DFT results

r2SCAN+SOC run on trigonal Zr6AuBi2 in P31m, neutral H interstitial, calculated in a cell of 27 atoms finished: density of states within about 0.4 eV of the Fermi level = 0.620 states/eV per atom
r2SCAN+rVV10 run on orthorhombic Zr4N4At3I in Fmm2 (remark: doubtful: it includes the strain energy of another functional's geometry) finished: energy of mixing from ZrNAt and ZrNI in the Pmmn structure = -0.112 meV/atom
r2SCAN run on trigonal Cs2LiCrBr6 in P-3m1 finished: calculated band gap = 2.13 eV
PBEsol run on tetragonal LaTeSe2O in P4/nmm finished: density of states within about 0.2 eV of the Fermi level = 0.154 states/eV per atom